First-principles data

crystal, space group, method, elastic stiffness constant C44 [GPa], Poisson's ratio (Hill)
Zr3CN, R3c, PET-MAD-S 1.6 (machine-learned potential), 107.9, 0.230